CCSD(T)//ωB97X-D3(BJ) predicts that the gas-phase dissociative electron attachment e⁻ + SnMe2(NH2) → SnMe2 + NH2⁻ (remark: not checked against measurements) has a thermochemical reaction threshold ΔE(0 K) of 1.36 eV.